According to hybrid DFT (HSE06), a Si atom occupying a Ga lattice site (Si_Ga) (site 2 of 3) in barium gold gallium germanide (Ba2Au3Ga4Ge) (C222) (1 in 12) has a density of states within about 0.4 eV of the Fermi level of 0.402 states/eV per atom.

According to hybrid DFT (HSE06), Zn substituting for Ga in Cr6GaGe (Pm-3) (1 in 4) has a density of states within about 0.4 eV of the Fermi level of 0.551 states/eV per atom.